Simulation summary

interstitial carbon at an asymmetric 70° grain boundary in hexagonal close-packed ruthenium, boundary planes (10 -6 -4 1)/(8 -6 -2 -9), site no. 9 of 94 in order of increasing energy from a machine-learning potential, 0.99 solutes per nm² / r²SCAN (remark: not checked against measurements) / segregation energy vs. lowest-energy bulk site in Ru (E_seg < 0: bound): -1.30 eV
monoclinic hafnium(IV) oxide, Sc_Hf, global-minimum configuration found for each charge state / HSE (remark: not checked against measurements) / hydrostatic strain-induced shift in formation energy for charge state q = -1 at ΔV/V = -1.5%, with EF at the valence band maximum: 20 meV / hydrostatic strain-induced shift in formation energy for charge state q = -1 at ΔV/V = +1.5%, with EF at the valence band maximum: -5 meV / strain-induced shift in formation energy under -2% in-plane biaxial strain on (001), q = -1, EF = E_VBM: 96 meV / strain-induced shift in formation energy under +2% in-plane biaxial strain on (001), q = -1, EF = E_VBM: -62 meV / strain-induced shift in formation energy for charge state q = -1 with EF at the valence band maximum, uniaxial stress along [100], ε = -1%: 42 meV / strain-induced shift in formation energy for charge state q = -1 with EF at the valence band maximum, uniaxial stress along [100], ε = +1%: -41 meV
the aqueous cleavage of the Si-O bond of Si(OH)-O at a corner of the prism Si6O9, on the edge between its two triangles, whose other corners bear H (a cluster model of SiO2) by H3PO4, 3 further explicit waters, etchant at 1 mol/L, associative path / PBE0-D3(BJ)/SMD//B3LYP-D4 (remark: this method missed its lab check) / activation free energy at 25 °C (largest rise from the reactants or any earlier minimum): 84.4 kJ/mol / log10(k_Eyring/s⁻¹) per bond at 25 °C with 1 mol/L etchant: -2.0
amorphous Al2O3 surface with an OH density of 7.2 nm⁻², reaction O-H* + WCl5 → O-WCl4* + HCl, 1.11 nm² periodic slab, gas held at 10 Pa / transition-state theory on optB88-vdW//r2SCAN+rVV10 (remark: r2SCAN+rVV10 missed its lab check on sticking probabilities; a lower path may exist; includes a surface proton's move; one patch of a glass that a learned potential made; the adsorbed molecule has a nearly broken bond; the slab has a lower form; with estimated vibrations) / log10 of the net rate per site in s⁻¹ at 150 °C, ignoring competing reactions: 4.0 / log10 of the net rate per site in s⁻¹ at 250 °C, ignoring competing reactions: 4.1 / log10 of the net rate per site in s⁻¹ at 350 °C, ignoring competing reactions: 4.0 / log10 of the net rate per site in s⁻¹ at 450 °C, ignoring competing reactions: 4.0